Calculated properties

vdW-DF-cx gives HfPt2Se8Sn in #10 (+2.4% axial strain along [100] at fixed cross-section) an energy relative to the unstrained structure of 4.507 meV per atom and a tension-positive uniaxial stress of 2.499 GPa.